## dolomite-type CaB2SnO6, -1.5% biaxial strain parallel to (10-10)
PBE results
energy relative to the unstrained structure: 3.740 meV per atom
average in-plane stress (tensile positive): -3.216 GPa

## TiNiAl2 [I4/mmm]
PBEsol results
remark: doubtful
ΔE_f: -0.32 eV per atom

## Al3SbAs2 [P3m1]
r²SCAN results
ΔE_f: -0.47 eV per atom

## trigonal ZrSnSSe3 [P3m1], -1% biaxial strain parallel to (0001)
CHGNet 0.3.0+D3(BJ) (machine-learned potential) results
energy relative to the unstrained structure: 0.835 meV per atom
average in-plane stress (tensile positive): -0.602 GPa

## trigonal ordered PbS0.25Se0.5Te0.25 [P3m1]
PBE results
lowest Γ-point phonon frequency excluding acoustic modes (imaginary reported as negative): 23.45 cm^-1

## orthorhombic TiVSi4 [Amm2], -2.4% biaxial strain parallel to (010)
PBE results
calculated electronic band gap: 0.00 eV

## BAl3N2P2 [Pm]
PBE results
effective mass of electrons: 0.37 m₀

## K4ZnP2 [C2221]
r²SCAN results
calculated electronic band gap: 1.58 eV